Calculated properties

r²SCAN run on In6WO12 in R-3, -2.4% uniaxial strain along [0001] finished: calculated smallest direct gap = 2.841 eV
GGA-PBEsol run on MoPt2Cu in Pmmm finished: formation energy = -0.2 eV per atom
GGA-PBEsol run on Al7P5As2 in R3m (remark: without LO-TO splitting) finished: highest zone-center phonon frequency = 470 cm⁻¹
PET-MAD-S 1.6 (machine-learned potential) run on Nb₄AlSiN₂ in P6̄m2 finished: elastic constant C44 = 146.6 GPa, Poisson's ratio (Hill average) = 0.278, longitudinal speed of sound in a polycrystal = 6.981 km/s, transverse speed of sound in a polycrystal = 3.873 km/s, elastic Debye temperature = 536.8 K
HSEsol run on H-phase Ti₂AlN finished: density of states within about 0.2 eV of the Fermi level = 0.356 states/eV per atom
r²SCAN run on chalcopyrite cadmium germanium diarsenide, uniaxial [110] strain of +1.5% finished: mean transverse strain = -0.450 %
rVV10 run on Y2In2SeS5 in Cm finished: mean electron effective mass = 0.19 electron masses
PET-MAD-S 1.6 (machine-learned potential) run on strontium hexafluorogermanate in Fm3̄m finished: lowest optical phonon at the zone centre (negative if imaginary) = -32.15 cm⁻¹
PET-OMAD-S (machine-learned potential) run on BeMg₃Te₄ in Cm finished: volume = 30 Å³ per atom
GGA-PBEsol run on FrInO₂ in I4̄2d, uniaxial [100] strain of -1% finished: energy relative to the unstrained cell = 0.434 meV/atom, uniaxial stress, positive in tension = -0.620 GPa
DD-PBE0 run on CsNaIn₂Br₄ in P2/m finished: calculated smallest direct gap = 3.624 eV
HSE run on HfRuCuSi₂ in I4̄m2, biaxial ε∥ = +2.25%, (001) plane finished: calculated band gap = 0.0 eV